According to a mean-field microkinetic model on rev-vdW-DF2 (worse than guessing on published processes), AB-type thermal ALD of Mo on Mo(110) (A = MoHCp(CO)3, B = H2) (doses: 10 Pa for 2 s then 100 Pa for 10 s, with 5 s purges) (remark: this model missed its lab check; the model has no sink for the precursor's carbon, so any that stays limits growth; no growth of Mo, with solid C favoured; that may be false, as this functional puts deposition too far uphill) has a net Mo growth per cycle at 100 °C of 0.00 atoms/nm².